According to r²SCAN, the (110) facet of CoNiPt (Imm2, no. 44) has a surface energy per unit area of 1.89 J/m².

According to r²SCAN, the (211) facet of Be6Ni2Si (I41/amd, no. 141) (spin-unpolarized) has a surface energy per unit area of 2.24 J/m².

At the r²SCAN level, the (0001) facet of BaCa2N4OZn4 (R-3m, no. 166) shows a surface energy per unit area of 0.80 J/m².

At the r²SCAN level, the (321) facet of A15 IrMo3 shows a surface energy per unit area of 3.00 J/m².

At the r²SCAN level, the (130) surface of YTcRu (Ima2) shows a surface energy per unit area of 2.01 J/m².

At the r2SCAN+rVV10 level, the (111) facet of ClIn (Fm-3m, no. 225) (remark: perhaps lowered by a distortion) shows a surface energy per unit area of 0.12 J/m².

At the r²SCAN level, the (010) surface of LiPd3H4 (Pbam) (remark: perhaps lowered by a distortion) shows a surface energy per unit area of 0.81 J/m².

At the r²SCAN level, the (01-12) surface of Li2In3Sn3 (P-3m1) shows a surface energy per unit area of 0.50 J/m².

According to r²SCAN, the (110) facet of AlGaO4Zn (Imma, no. 74) (remark: may be polar) has a surface energy per unit area of 2.04 J/m².

At the r²SCAN level, the (211) surface of PtHg4 (Im-3m) shows a surface energy per unit area of 0.75 J/m².

At the r2SCAN+rVV10 level, the (110) facet of ordered In0.2Al0.8N (Cmc21, no. 36) shows a surface energy per unit area of 2.37 J/m².

At the r²SCAN level, the (311) surface of CaLu2O4 (Fd-3m) shows a surface energy per unit area of 1.45 J/m².

At the r²SCAN level, the (001) facet of La2O4 (C2/m, no. 12) shows a surface energy per unit area of 0.83 J/m².

According to r2SCAN+rVV10, the (211) facet of BeSb2Si (I-42d, no. 122) (remark: may be polar) has a surface energy per unit area of 1.01 J/m².

According to r²SCAN, the (10-2) facet of Mg2NSb (P2/m, no. 10) has a surface energy per unit area of 0.68 J/m².

At the r²SCAN level, the (310) facet of cubic perovskite BaNbO3 (Pm-3m, no. 221) shows a surface energy per unit area of 1.46 J/m².

According to r²SCAN, the (10-2) facet of double perovskite CaO6Sr2W (P21/c, no. 14) has a surface energy per unit area of 1.20 J/m².

At the r²SCAN level, the (111) facet of alumotantite (AlO4Ta) shows a surface energy per unit area of 1.48 J/m².

According to r²SCAN, the (11-23) facet of Pd3S2 (R32, no. 155) has a surface energy per unit area of 0.74 J/m².

According to r²SCAN, the (10-10) surface of Hf3Ta2Si3B (P63/mcm) has a surface energy per unit area of 2.23 J/m².

At the r2SCAN+rVV10 level, the (0001) facet of ScSe2Tl (R-3m, no. 166) (another termination) (remark: may be polar) shows a surface energy per unit area of 0.82 J/m².

According to r2SCAN+rVV10, the (111) facet of Cl6Cs2NaSb double perovskite has a surface energy per unit area of 0.28 J/m².

According to r²SCAN, the (10-13) facet of As2MoTe2 (P3m1, no. 156) (remark: may be polar) has a surface energy per unit area of 0.63 J/m².

At the r²SCAN level, the (116) surface of Mn2FeN3 (I4/mmm) shows a surface energy per unit area of 1.39 J/m².

At the r²SCAN level, the (112) facet of H4LiY (I41/a, no. 88) shows a surface energy per unit area of 0.65 J/m².

At the r²SCAN level, the (0001) surface of V3CoBe3B2 (P-62m) (no spin) shows a surface energy per unit area of 3.30 J/m².

At the r²SCAN level, the (103) facet of BBe2CuS4 (I-4, no. 82) shows a surface energy per unit area of 0.72 J/m².

According to r²SCAN, the (111) surface of Heusler Ru2TiAl (Fm-3m) has a surface energy per unit area of 2.88 J/m².

At the r²SCAN level, the (21-30) facet of B8 BeS (remark: perhaps lowered by a distortion) shows a surface energy per unit area of 0.09 J/m².

According to r²SCAN, the (0001) facet of Be2GeO4 (R-3, no. 148) has a surface energy per unit area of 1.41 J/m².

At the r²SCAN level, the (100) surface of Hf5Zr7N16 (Amm2) (remark: may be polar) shows a surface energy per unit area of 1.80 J/m².

At the r²SCAN level, the (2-10) facet of Al4Fe2Ga2Ru9Ta (P-1, no. 2) shows a surface energy per unit area of 2.73 J/m².